First-principles data

the barium molybdenum fluoride BaMoF7 [P21/m] was studied in r2SCAN+U, where its theoretical direct band gap equals 1.58 eV.